DFT results

| Formula | Symmetry | Case | Method | Remark | Result |
|---|---|---|---|---|---|
| InHgTlBr5Cl | P1 | - | LAK | doubtful: it includes the strain energy of another functional's geometry | formation energy -1.05 eV/atom |
| Hf3Si2 | P4/mbm | neutral interstitial Hf, 30-site supercell, μ_Hf at the Hf-rich limit | PET-OMat-S (machine-learned potential) | - | formation energy 5.72 eV |
| BaCs2I4(010) surface | C2/m | film 7.6 angstroms in thickness | HISS | - | ionization potential 6.16 eV |
| NiRuSrO6(11-20) surface | P312 | film 5.0 angstroms in thickness | LDA+SOC | doubtful: it includes the strain energy of another functional's geometry | surface energy 0.99 J/m2 |